First-principles data

Task: estimate the HSE06 hybrid DFT result for TiFeN (titanium iron nitride) (P4/nmm) (90° spin spiral).
Answer: calculated band gap 0.00 eV